Simulation summary

At the r²SCAN ΔSCF on r²SCAN+rVV10 geometries level, a C atom (in C7H12HfNS; bonded to H, 2 C and Hf; one of 5 alike) of the adsorbed product of the step O-Hf(C5H5)(NMe2)2* + H2S → O-Hf(C5H5)(NMe2)(SH)* + HNMe2 (earlier: HfCp(NMe2)3 binds at O-H and loses NMe2 as HNMe2) on (101) surface of α-cristobalite SiO2 with a single-silanol density of 4.9 nm⁻² (adsorbed at an areal density of 0.61/nm²) (remark: not checked against measurements; the product may have lower forms) shows a C 1s ΔBE relative to C bound to H, 2 C and Hf in gaseous CpHf[N(CH3)2]3 of 0.46 eV, an initial-state part of the C 1s shift (relative to C bonded to H, 2 C and Hf in gaseous HfCp(NMe2)3) of 0.95 eV and a final-state (screening) part of the C 1s shift (relative to C bonded to H, 2 C and Hf in gaseous HfCp(NMe2)3) of -0.49 eV.